Calculated properties

tetragonal LiPdPt6 (P4/mmm, #123), neutral missing Li atom (V_Li), 32-site supercell, all Δμ = 0 relative to the elemental phases by PET-OMAD-S (machine-learned potential) -> formation enthalpy 2.41 eV
triclinic Al3BIn2N6 (P1, #1) by PBEsol -> bulk modulus 197 GPa
GeSiO4 (Pc), (010) surface, 7.1 Å film by PBE -> electron affinity 4.99 eV
cubic BaO6SrWZn (F-43m, #216) by r2SCAN -> V/N 13.1 Å³ per atom
wurtzite CdSe, (11-20) face, slab thickness = 8.6 Å by PBEsol+D3(BJ) -> calculated lowest direct band-gap energy E_dir 1.570 eV [measured: bulk CdSe (hexagonal, P63mc): band gap = 1.7 eV]
S2Sn, 2D sheet by r2SCAN+D3(BJ)-ATM -> average two-dimensional elastic modulus E2D 76.02 N/m
monoclinic GeNi2Si (P21/m, #11), (010) face, slab thickness = 10.1 Å by PW91 (remark: doubtful: it includes the strain energy of another functional's geometry) -> surface energy γ 1.59 J m-2
trigonal AlCu2InO4 (P-3m1, #164) by PBEsol (remark: without LO-TO splitting) -> highest phonon wavenumber at q = 0 (without LO–TO splitting) 754 cm^-1
tetragonal O2Sn (I4/m, #87), (100) face, slab thickness = 10.7 Å by PBEsol+D3(BJ) (remark: doubtful: it includes the strain energy of another functional's geometry) -> surface energy γ 1.03 J m-2
MoCrO5S (Pm), sheet, 1 layer by PBE+D3(BJ) (remark: doubtful) -> electron affinity 6.45 eV
trigonal As5Ga6P (P3m1, #156), Si dopant on a Ga site (Si_Ga) (site 4 of 6), 1 of 18 replaced by PBEsol (remark: doubtful: the moment doesn't fit the electron count, so bands are partly filled on this k-mesh) -> calculated width of the largest electronic gap close to EF 0.210 eV, calculated occupied-unoccupied gap 0.000 eV
Ga2AlAs3 (Imm2), (100) surface, 4.1 Å film by rSCAN (remark: doubtful: it includes the strain energy of another functional's geometry) -> surface energy γ 0.60 J m-2
As2MgSi, film with its surfaces parallel to the (11-20) planes, roughly 10 angstroms thick, using the ordered phase's crystallographic axes, outermost arsenic atoms replaced by bismuth by PBE -> electron affinity 4.06 eV
rhombohedral GdNaSSe (R3m, #160) by SevenNet-0 (machine-learned potential) -> lowest q = 0 optical phonon frequency ν_opt (minus sign if imaginary) 92.69 cm^-1
trigonal AlCoCu (P3m1, #156) by PBE -> elastic stiffness coefficient c12 102.6 GPa, elastic stiffness coefficient c13 76.18 GPa, elastic stiffness coefficient c33 255.7 GPa, elastic stiffness coefficient c44 51.07 GPa, maximum site-projected spin moment 1.136 μ_B, Poisson's ratio (Voigt–Reuss–Hill average) 0.320
hexagonal AgN4Sc2Ti (P-6m2, #187) by PBE -> density of states within about 0.4 eV of the Fermi energy 0.209 states/eV per atom
TaWO4 (Cmmm), (010) surface, 14.2 Å film by LDA -> work function φ 5.32 eV
α-AsGaO4 by PBEsol -> formation enthalpy -1.54 eV/atom [measured: formation enthalpy = -240.6 kcal/mol (298 K)]
Zr3Ru3V2Si (P-6) by PET-MAD-S 1.6 (machine-learned potential) -> modulus of rigidity (Hill average) 45.98 GPa, Young's modulus (Voigt–Reuss–Hill average) 126.4 GPa, highest phonon frequency at q = 0 for the cell used in the calculation 366.6 cm^-1
monoclinic Hf2S8SnTi (P2/m, #10), 2D sheet, thickness 1 layer by HSE06 -> electron affinity 5.54 eV
orthorhombic TiW5 (Cmmm, #65), (010) face, slab thickness = 6.7 Å by PBEsol -> density of states within about 0.2 eV of the Fermi energy 0.926 states/eV per atom
orthorhombic Cu3Ni2 (Immm, #71), (001) face, slab thickness = 6.2 Å by vdW-DF-C09 (remark: doubtful) -> density of states within about 0.2 eV of the Fermi energy 1.030 states/eV per atom
trigonal BeCdHgSe3 (P3m1, #156), (11-20) face, slab thickness = 4.1 Å by PBEsol -> electron affinity 3.90 eV
trigonal As2S6TiTl2 (P-3, #147), (10-10) face, slab thickness = 17.2 Å by PBE -> surface energy γ 0.25 J m-2
TiSi (Cmmm), (010) surface, 8.2 Å film by LDA -> work function φ 3.82 eV
tetragonal CdGa2Se4 (P-42m, #111) by LDA -> calculated bandgap 0.86 eV [measured: CdGa2Se4 (defect chalcopyrite, I-4): band gap = 2.43 eV (298 K)]
orthorhombic NiGe (Pnma), (110) surface, 8.7 Å film by r2SCAN -> work function φ 4.56 eV
triclinic AlAs6Ga3In2 (P1, #1), neutral Al on the As site (Al_As) (site 6 of 6), 24-site supercell, all Δμ = 0 relative to the elemental phases by PBEsol (remark: doubtful) -> formation enthalpy 2.78 eV
orthorhombic Ga2SeTe3Tl2 (Cmcm, #63) by PBE0@PBE -> calculated bandgap 1.63 eV
3R-CS2Ta2 (R-3m, #166), Bi dopant on a S site (Bi_S), 1 of 14 replaced by PBE+D3(BJ) -> density of states within about 0.4 eV of the Fermi energy 0.265 states/eV per atom
α-cristobalite O2Si, (100) face, slab thickness = 10.1 Å by AM05 -> electron affinity 4.65 eV [measured: O2Si (amorphous): electron affinity = 0.9 eV (298 K)]
Fe3Co3Si2 (R3m) by PBE -> density of states within about 0.4 eV of the Fermi energy 0.507 states/eV per atom, spin polarization near EF -10.66 %, maximum site-projected spin moment 2.806 μ_B